Formula & Symmetry & System & Functional & Remark & Hole mass (harmonic mean over directions) [m_e] \\
\hline
Na2Li3F5 & I4/mmm & -3% biaxial strain in the (001) plane & PW91 & doubtful & 2.946 \\